Ba2AuSi3 in Fddd | r²SCAN | nearest-neighbour Si–Si distance 2.39 angstrom | closest Au–Si contact distance 2.51 angstrom | closest Ba–Si contact distance 3.42 angstrom
Sc2O2S in Fddd | r²SCAN | closest Sc–O contact distance 2.07 angstrom | closest Sc–S contact distance 2.66 angstrom
Y5SbSe5 in C2/m | r2SCAN+rVV10 | closest Y–Se contact distance 2.84 angstrom | closest Y–Sb contact distance 2.91 angstrom
Na4SnCl6 in Cmcm | r²SCAN | closest Na–Cl contact distance 2.75 angstrom | closest Sn–Cl contact distance 2.82 angstrom